Simulation summary

r2SCAN+U predicts that monoclinic CuMnO$_3$F [C2/m] has a calculated band gap of 0.00 eV.